{"compound": "Ag₂ZnSnTe₄", "space_group": "I-4, tetragonal", "method": "DFT (r2SCAN)", "density [g/cm3]": 5.87, "ΔE vs. competing phases [meV atom⁻¹]": -11, "cohesive energy (E_coh) [eV/atom]": 2.72}
{"compound": "Cs2Ag2F5", "space_group": "Imma", "method": "r2SCAN+rVV10", "net spin moment [μB per atom]": 0.0}
{"compound": "RhSbTe(210) surface", "space_group": "P2₁3, cubic", "method": "DFT (r2SCAN)", "surface energy per unit area [J m⁻²]": 1.1}
{"compound": "HfSe", "space_group": "P-6m2, hexagonal", "method": "r2SCAN+rVV10", "K_0 [GPa]": 140}
{"compound": "Ga₄Sb₃As", "space_group": "P-43m, cubic", "method": "hybrid DFT (HSE06)", "computed smallest direct gap [eV]": 0.71, "expt.": "GaAs0.25Sb0.75 (alloy, F-43m): band gap 0.68 eV (polycrystal, 300 K, optical)"}
{"compound": "post-perovskite ferric oxide", "space_group": "Cmcm, orthorhombic", "method": "r2SCAN+U", "lowest optical phonon frequency ω_opt(Γ) [cm-1]": 82}
{"compound": "Ho₃N₂Se", "space_group": "P6₃/mmc, hexagonal", "method": "DFT (r2SCAN)", "volume [A^3/atom]": 17}
{"compound": "chalcopyrite lithium indium diselenide", "method": "r2SCAN with independent particles and HSE06's gap, at long wavelengths", "zero-frequency birefringence at the independent-particle level": 0.005, "independent-particle refractive index in the long-wavelength limit": 2.34, "expt.": "LiInSe2 (Pna21): refractive index 2.4118 (single crystal, at 600 nm, least principal value, as-grown crystal, n_X)"}
{"compound": "HoRhO3", "space_group": "Pnma", "method": "DFT (r2SCAN)", "remark": "4f levels left out", "computed band-gap energy [eV]": 1.3}
{"compound": "yttrium pyrogermanate (Y₂Ge₂O₇)", "space_group": "P2₁/c, monoclinic", "method": "DFT (r2SCAN)", "density [g/cm3]": 4.69, "ΔE vs. competing phases [meV atom⁻¹]": 61, "cohesive energy (E_coh) [eV/atom]": 6.05}
{"compound": "Bi₂Se", "space_group": "P-3m1, trigonal", "method": "r2SCAN+rVV10", "density [g/cm3]": 8.85, "ΔE vs. competing phases [meV atom⁻¹]": 58, "cohesive energy (E_coh) [eV/atom]": 2.76, "electronic DOS g(E_F) [per eV per atom]": 0.474}
{"compound": "MnNiAl₂", "space_group": "P4/mmm, tetragonal", "method": "DFT (r2SCAN)", "volume [A^3/atom]": 13}
{"compound": "Pb₂Ti₄O₉F₂", "space_group": "C2/m, monoclinic", "method": "r2SCAN+U", "density [g/cm3]": 6.16, "ΔE vs. competing phases [meV atom⁻¹]": -2}
{"compound": "Ba₃SbBO₃", "space_group": "P6₃/mmc, hexagonal", "system": "temperature: 300", "method": "Boltzmann equation in the hybrid HSE06", "average lattice thermal conductivity at 300 K from the Boltzmann transport equation (HSE06) [W/(m K)]": 1.60, "lowest principal lattice thermal conductivity (LTC) at 300 K from an HSE06 phonon BTE calculation [W/(m K)]": 1.49, "κ_L anisotropy (max/min) at 300 K from the HSE06 phonon BTE": 1.12, "avg. phonon linewidth/frequency (300 K, BTE, HSE06) [%]": 3.98, "relative coherence contribution to the lattice thermal conductivity at 300 K (BTE, HSE06) [%]": 8.33}
{"compound": "Mo₄O₄(PO₄)₅", "space_group": "Cc, monoclinic", "method": "hybrid DFT (HSE06)", "computed smallest direct gap [eV]": 0.98, "computed E_g (with SOC) [eV]": 0.98}
{"compound": "Sc₃RhO", "space_group": "Cmcm, orthorhombic", "method": "DFT (r2SCAN)", "density [g/cm3]": 5.24, "ΔE vs. competing phases [meV atom⁻¹]": 24, "cohesive energy (E_coh) [eV/atom]": 5.78, "electronic DOS g(E_F) [per eV per atom]": 0.80}
{"compound": "wurtz-kesterite Ag₂ZnSiS₄", "method": "DFT (r2SCAN)", "optical dielectric constant calculated with r2SCAN": 5.85}
{"compound": "Mo3Cr2MnB4", "space_group": "Amm2", "method": "DFT (r2SCAN)", "net spin moment [μB per atom]": 0.0}
{"compound": "ScGaO₃", "space_group": "C2/m, monoclinic", "system": "wavelength: 193, thickness: 2000, diameter: 50, bias: 3, gap: HSE06, bands: semilocal, electron mobility: 60", "method": "HSE06, with r2SCAN's spin-orbit correction", "remark": "with an input set by hand", "computed photodiode band gap [eV]": 5.33}
{"compound": "platinum sesquisulfide (Pt₂S₃)", "space_group": "Cmmm, orthorhombic", "method": "r2SCAN+D4", "modulus of rigidity (G) [GPa]": 30, "elastic modulus (E) [GPa]": 83}
{"compound": "LaTeI", "space_group": "Pmmn, orthorhombic", "method": "DFT (r2SCAN)", "net spin moment [μB per atom]": 0.0}
{"compound": "MnCu₈(301) surface", "space_group": "I4/mmm, tetragonal", "method": "DFT (r2SCAN)", "work function Φ [eV]": 4.7}
{"compound": "chalcopyrite magnesium germanium phosphide", "method": "r2SCAN+rVV10", "largest principal value of the r2SCAN BTE lattice thermal conductivity tensor at 300 K [W/(m K)]": 24.81}
{"compound": "CuHg₃Se₄", "space_group": "I-42m, tetragonal", "system": "gap: HSE06, wavelength: 193, period: 100, width: 30, height: 150", "method": "Meep, on PBEsol", "WGP ER (λ = 193 nm) [dB]": 28.4, "WGP transmittance at 193 nm [%]": 27}
{"compound": "RuAs₁₂O₂₀", "space_group": "I23, cubic", "method": "r2SCAN, averaged at 300 K, over all directions", "average hole effective mass [m_e]": 3.50}
{"compound": "Zn2SeS", "space_group": "P3m1", "method": "TASK", "computed smallest vertical gap minus fundamental gap at the TASK level [eV]": 0.00}
{"compound": "TiGe2O6", "space_group": "P42/mnm", "method": "TASK", "computed smallest vertical gap minus fundamental gap at the TASK level [eV]": 0.00}
{"compound": "germanium diiodide (GeI₂)", "space_group": "R-3m, rhombohedral", "method": "rev-vdW-DF2", "net spin moment [μB per atom]": 0.0}
{"compound": "Cu₅Zn₂Ge(116) surface", "space_group": "I4/mmm, tetragonal", "method": "DFT (r2SCAN)", "surface energy per unit area [J m⁻²]": 1.2}
{"compound": "rubidium tungstate (Rb₂WO₄)", "space_group": "C2/m, monoclinic", "system": "(11-2) slab", "method": "r2SCAN+rVV10", "surface energy per unit area [J m⁻²]": 0.4}
{"compound": "spinel CuCrTiS₄", "space_group": "Imma, orthorhombic", "method": "DFT (r2SCAN)", "maximum local magnetic moment [μ_B]": 2.72, "saturation magnetic polarisation J_s [T]": 0.00, "Fermi-level spin polarization magnitude [%]": 0.00, "energy advantage of parallel spin alignment over the best alternative arrangement [meV per magnetic atom]": -13}
{"compound": "AgZn₂GaO₄", "space_group": "I-42m, tetragonal", "method": "perturbation theory (r2SCAN)", "ion-clamped dielectric constant passed to AMSET": 5.0}